Compound	Method	Remark	Result
gas-phase reaction Ti(NMe2)3(StBu) → Ti(NMe2)3 + StBu	a collision-limit estimate on ωB97M(2)//PBE0-D3(BJ)	not checked against measurements	log10(k∞,max/s⁻¹) at 200 °C -18.4; log10(k∞,max/s⁻¹) at 300 °C -11.7; log10(k∞,max/s⁻¹) at 400 °C -7.0
the gas-phase reaction Ga(NMe2)2(OiPr) → Ga(NMe2)(OiPr) + NMe2	a collision-limit estimate on ωB97M-V//PBE0-D3(BJ)	not checked against measurements	log10(k∞,max/s⁻¹) at 200 °C -13.4; log10(k∞,max/s⁻¹) at 300 °C -7.7; log10(k∞,max/s⁻¹) at 400 °C -3.6
gas-phase reaction [Ge(NMe2)2]2 → 2 Ge(NMe2)2	a collision-limit estimate on ωB97M-V//PBE0-D3(BJ)	not checked against measurements; at the collision or kT/h limit	log10(k∞,max/s⁻¹) at 400 °C 13.1
gas-phase reaction VO(OiPr)3 → V(OiPr)3 + O	a collision-limit estimate on r²SCAN-D4//PBE0-D3(BJ)	not checked against measurements; the functionals disagree widely	log10(k∞,max/s⁻¹) at 200 °C -53.3; log10(k∞,max/s⁻¹) at 300 °C -40.6; log10(k∞,max/s⁻¹) at 400 °C -31.6
gas-phase reaction In(allyl) → In + allyl	a collision-limit estimate on ωB97M(2)//PBE0-D3(BJ)	not checked against measurements; spin-orbit coupling is treated only roughly	log10(k∞,max/s⁻¹) at 200 °C -4.9; log10(k∞,max/s⁻¹) at 300 °C -1.3; log10(k∞,max/s⁻¹) at 400 °C 1.2
the gas-phase reaction BiH2(vinyl) → BiH2 + vinyl	a collision-limit estimate on ωB97M(2)//PBE0-D3(BJ)	not checked against measurements	log10(k∞,max/s⁻¹) at 200 °C -8.1; log10(k∞,max/s⁻¹) at 300 °C -3.5; log10(k∞,max/s⁻¹) at 400 °C -0.3
gas-phase reaction PbF → Pb + F	a collision-limit estimate on ωB97M(2)//PBE0-D3(BJ)	not checked against measurements; spin-orbit coupling is treated only roughly	log10(k∞,max/s⁻¹) at 200 °C -28.6; log10(k∞,max/s⁻¹) at 300 °C -21.1; log10(k∞,max/s⁻¹) at 400 °C -15.8
gas-phase reaction Ru(CO)4(SMe2) → Ru(CO)3(SMe2) + CO	a collision-limit estimate on r²SCAN-D4//PBE0-D3(BJ)	not checked against measurements	log10(k∞,max/s⁻¹) at 200 °C 3.3; log10(k∞,max/s⁻¹) at 300 °C 5.8; log10(k∞,max/s⁻¹) at 400 °C 7.6